First-principles data

| Compound | Space group | Functional | net magnetization [μB/atom] |
|---|---|---|---|
| RbTi2O3N | P-1 | r2SCAN+rVV10 | 0.00 |
| Ca2AsI | R-3m | PBE | 0.00 |
| MnSe | #8 | r2SCAN+rVV10 | 0.00 |
| TiO2 | Cm | r2SCAN | 0.00 |
| Na2Cu5S5 | R3m | r2SCAN | 0.00 |
| Gd$_2$Te$_3$ | #148 | r2SCAN+rVV10 | 1.40 |
| Tl$_2$Mn$_3$Se$_6$ | #12 | r2SCAN | 1.00 |
| BaCa(CO$_3$)$_2$ | #11 | PBE | 0.00 |